{"compound": "CaSmFeO4", "space_group": "Aem2", "system": "wavelength: 193", "method": "DFT-HSE06", "refractive index n at 193 nm from the HSE06 band structure": 2.09, "birefringence at 193 nm from the HSE06 band structure": 0.155}
{"compound": "cubic zirconium oxide sulfide", "system": "wavelength: 193", "method": "DFT-HSE06", "refractive index n at 193 nm from the HSE06 band structure": 2.59, "birefringence at 193 nm from the HSE06 band structure": 0.000}
{"compound": "CrUTiO6", "space_group": "P312", "system": "wavelength: 193", "method": "DFT-HSE06", "refractive index n at 193 nm from the HSE06 band structure": 2.31, "birefringence at 193 nm from the HSE06 band structure": 0.031}
{"compound": "tellurium(VI) oxide (TeO3)", "space_group": "R-3c", "system": "wavelength: 193", "method": "DFT-HSE06", "refractive index n at 193 nm from the HSE06 band structure": 1.96, "birefringence at 193 nm from the HSE06 band structure": 0.184}
{"compound": "scandium orthoniobate (ScNbO4)", "space_group": "I4_1/a", "system": "wavelength: 193", "method": "DFT-HSE06", "refractive index n at 193 nm from the HSE06 band structure": 2.32, "birefringence at 193 nm from the HSE06 band structure": 0.208}
{"compound": "molybdic oxide (MoO3)", "space_group": "P6_3", "system": "wavelength: 193", "method": "DFT-HSE06", "refractive index n at 193 nm from the HSE06 band structure": 1.84, "birefringence at 193 nm from the HSE06 band structure": 0.080}
{"compound": "delafossite copper scandium oxide", "space_group": "R-3m", "system": "wavelength: 193", "method": "DFT-HSE06", "refractive index n at 193 nm from the HSE06 band structure": 1.79, "birefringence at 193 nm from the HSE06 band structure": 0.246}
{"compound": "iron sesquioxide (Fe2O3)", "space_group": "C2/m", "system": "wavelength: 193", "method": "DFT-HSE06", "refractive index n at 193 nm from the HSE06 band structure": 1.86, "birefringence at 193 nm from the HSE06 band structure": 0.226}
{"compound": "LiPdF5", "space_group": "C2/c", "system": "wavelength: 193", "method": "DFT-HSE06", "refractive index n at 193 nm from the HSE06 band structure": 1.96, "birefringence at 193 nm from the HSE06 band structure": 0.728}
{"compound": "tantalum oxide nitride (TaON)", "space_group": "Pca2_1", "system": "wavelength: 193", "method": "DFT-HSE06", "refractive index n at 193 nm from the HSE06 band structure": 2.24, "birefringence at 193 nm from the HSE06 band structure": 0.190}
{"compound": "SrTi3O7", "space_group": "P21/m", "system": "wavelength: 193", "method": "DFT-HSE06", "refractive index n at 193 nm from the HSE06 band structure": 2.48, "birefringence at 193 nm from the HSE06 band structure": 0.424}
{"compound": "Li2FeRhO4", "space_group": "P2/m", "system": "wavelength: 193", "method": "DFT-HSE06", "refractive index n at 193 nm from the HSE06 band structure": 2.83, "birefringence at 193 nm from the HSE06 band structure": 0.466}
{"compound": "Hg2CdS3", "space_group": "C2", "system": "wavelength: 193", "method": "DFT-HSE06", "refractive index n at 193 nm from the HSE06 band structure": 2.13, "birefringence at 193 nm from the HSE06 band structure": 0.160}
{"compound": "SrSmFeO4", "space_group": "Aem2", "system": "wavelength: 193", "method": "DFT-HSE06", "refractive index n at 193 nm from the HSE06 band structure": 2.10, "birefringence at 193 nm from the HSE06 band structure": 0.188}
{"compound": "Bi2MnFeO6", "space_group": "P1", "system": "wavelength: 193", "method": "DFT-HSE06", "refractive index n at 193 nm from the HSE06 band structure": 2.59, "birefringence at 193 nm from the HSE06 band structure": 0.188}
{"compound": "tellurium(IV) oxide (TeO2)", "space_group": "Fm-3m", "system": "wavelength: 193", "method": "DFT-HSE06", "refractive index n at 193 nm from the HSE06 band structure": 2.50, "birefringence at 193 nm from the HSE06 band structure": 0.000}
{"compound": "YAgO2", "space_group": "P2/c", "system": "wavelength: 193", "method": "DFT-HSE06", "refractive index n at 193 nm from the HSE06 band structure": 1.98, "birefringence at 193 nm from the HSE06 band structure": 0.215}
{"compound": "Ti3SnO7", "space_group": "P21/m", "system": "wavelength: 193", "method": "DFT-HSE06", "refractive index n at 193 nm from the HSE06 band structure": 2.37, "birefringence at 193 nm from the HSE06 band structure": 0.090}
{"compound": "PbCm2S4", "space_group": "I-42d", "system": "wavelength: 193", "method": "DFT-HSE06", "refractive index n at 193 nm from the HSE06 band structure": 2.13, "birefringence at 193 nm from the HSE06 band structure": 0.035}
{"compound": "zinc aluminum telluride (ZnAl2Te4)", "space_group": "I-42m", "system": "wavelength: 193", "method": "DFT-HSE06", "refractive index n at 193 nm from the HSE06 band structure": 1.95, "birefringence at 193 nm from the HSE06 band structure": 0.102}
{"compound": "TlMnBr3", "space_group": "Cmcm", "system": "wavelength: 193", "method": "DFT-HSE06", "refractive index n at 193 nm from the HSE06 band structure": 2.40, "birefringence at 193 nm from the HSE06 band structure": 0.168}
{"compound": "CrTiNbO6", "space_group": "P-421m", "system": "wavelength: 193", "method": "DFT-HSE06", "refractive index n at 193 nm from the HSE06 band structure": 2.32, "birefringence at 193 nm from the HSE06 band structure": 0.070}